HfSiO4 (space group I41/amd), Mn on Si's site / r²SCAN with HSE06 band edges (remark: this method missed its lab check on levels) / zero-phonon transition energy for electron capture by the q = 0 defect: 3.84 eV / structural relaxation energy after a defect of charge 0 captures an electron: 1.40 eV / mean phonon energy ħω for electron capture at q = 0: 79 meV / lower-bound estimate of the Huang–Rhys parameter S for electron trapping in charge state 0: 17.8 / classical energy barrier to non-radiative electron capture by the defect in charge state 0: 1.06 eV / 300 K emission peak width (FWHM) for capture of a CBM electron by the 0 charge state: 0.82 eV
Ga7AlAs8 (space group F-43m), P on Ga's site, an ordered alloy, on the 4a site with 4 As neighbours at a mean 2.46 Å / DD-RSH-CAM (remark: spin-orbit coupling matters here, and is left out) / (+2/+1) level relative to the valence band maximum: 0.75 eV / (+2/+1) level's depth below the conduction band minimum: 0.96 eV / (+1/0) level relative to the valence band maximum: 1.07 eV / donor ionization energy (+1/0): 0.64 eV